First-principles data

Pb2Si2CGe3 (Cmm2) by PET-OMAD-S (machine-learned potential) => formation energy 0.44 eV/atom
CoWAs2 (P6_3/mmc) by DFT (PBEsol) => formation energy -0.18 eV/atom